Simulation summary

formula, system, functional, remark, result
MoH on the (111) surface of molybdenum, -, r²SCAN+rVV10//rev-vdW-DF2, the same calculation in rev-vdW-DF2 missed its lab check, formation energy with respect to solid Mo and gas-phase H2 -0.52 eV
nitrogen substituting for oxygen in amorphous InGaZnO4 generated with a cooling rate of 3 K/ps, "at an O site originally bonded to Ga at 1.87 Å, Zn at 2.06 Å, In at 2.12 Å, Fermi level at the conduction band minimum, against ½N2 and ½O2", HSE06, "a learned potential made the glass; not checked against measurements, and a related check on crystals missed; one site in one model", charged-state formation energy (q = +1) 5.45 eV; charged-state formation energy (q = -1) 3.31 eV